Q: What does MACE-MPA-0 (machine-learned potential) give for a (100) slab of Ga5Hf2 [P4/mbm, #127] (9.3 Å thick film)?
A: The surface energy is 1.28 J/m².

Task: estimate the HSE03 result for a (110) slab of AuPtCa2 [P4/mmm, #123] (7.4 Å thick film) (remark: doubtful: it includes the strain energy of another functional's geometry).
Answer: surface energy 0.69 J/m²

Task: estimate the r2SCAN meta-GGA result for a (010) slab of NbYN2O [Pmc21, #26] (18.5 Å thick film).
Answer: surface energy 0.97 J/m²

Task: estimate the r2SCAN+SOC result for a (100) slab of Ga2Ta4N [Pbam, #55] (3.6 Å thick film) (remark: doubtful: it includes the strain energy of another functional's geometry).
Answer: surface energy 2.61 J/m²

Task: estimate the GGA-PBEsol result for a (110) slab of AgAu8 [I4/mmm, #139] (12.2 Å thick film).
Answer: surface energy 1.18 J/m²

Task: estimate the GGA-PBEsol result for a (101) slab of Cu2Ba3O6 [I4/mmm, #139] (11.5 Å thick film).
Answer: surface energy 0.68 J/m²

Q: What does PET-OMat-S+D3(BJ) (machine-learned potential) give for a (11-20) slab of double perovskite CoFeLa2O6 [R-3, #148] (10.9 Å thick film)?
A: The surface energy is 1.32 J/m².

Q: What does HSEsol give for a (110) slab of Cu5YLa4 [P4/mmm, #123] (7.5 Å thick film) (remark: doubtful: it includes the strain energy of another functional's geometry)?
A: The surface energy is 0.98 J/m².

Task: estimate the r2SCAN+D3(BJ) result for the (010) surface of LaLu2AlO6 [Pmn21] (11.1 Å film).
Answer: surface energy 1.04 J/m²

Task: estimate the GGA-PBEsol result for a (110) slab of InAg2Mg [Fm-3m, #225] (9.4 Å thick film).
Answer: surface energy 0.82 J/m²

Q: What does SevenNet-0 (machine-learned potential) give for a (110) slab of InCuPtMg [F-43m, #216] (9.0 Å thick film)?
A: The surface energy is 0.69 J/m².

Q: What does HSE06 hybrid DFT give for the (001) surface of ZrVGe [I4/mmm] (7.2 Å film) (remark: doubtful: it includes the strain energy of another functional's geometry)?
A: The surface energy is 1.80 J/m².

Q: What does EAM (force field) give for a (010) slab of WTa11 [Cmmm, #65] (6.9 Å thick film)?
A: The surface energy is 1.98 J/m².

Task: estimate the r2SCAN meta-GGA result for a (100) slab of RbO2F2 [C2/m, #12] (10.0 Å thick film) (remark: doubtful: it includes the strain energy of another functional's geometry).
Answer: surface energy 0.07 J/m²

Task: estimate the TM result for a (11-20) slab of Hf2MgC [R-3m, #166] (9.8 Å thick film) (remark: doubtful: it includes the strain energy of another functional's geometry).
Answer: surface energy 2.40 J/m²

Q: What does rMS-RPBEl give for the (100) surface of CaAu2In2 [I4/mmm] (8.6 Å film) (remark: doubtful: it includes the strain energy of another functional's geometry)?
A: The surface energy is 0.67 J/m².